Calculations on an antipolar o-ZrO₂ (100) film (Pbca, freestanding, 6 cation layers thick) (bare surfaces, 1 × 2 lateral supercell, indices for lattice parameters 10.1, 5.3 and 5.1 Å) with r2SCAN+rVV10 (remark: not checked against measurements) yield a mean bond distance from surface O to its 2 nearest-neighbor cations of 1.99 Å and a mean bond distance from surface O to its 4 nearest-neighbor cations of 2.23 Å.
With LAK on r2SCAN geometries, we obtain for an O atom (of a hydroxyl; neighbours Zn at 1.99 Å (which has 4 O), In at 2.18 Å (6 O), Zn at 2.31 Å (5 O); H at 0.978 Å; 0.98 Å from the defect) at interstitial H (charge +1; as a hydroxyl; nearest metals Zn at 2.3 Å, In at 2.5 Å, Zn at 2.6 Å, Ga at 2.6 Å and Zn at 2.8 Å) in non-crystalline InGaZnO₄ (remark: such values missed their lab check; a learned potential made the glass) a ¹⁷O QCC (C_Q) of -6.66 MHz and an EFG tensor asymmetry of 0.67.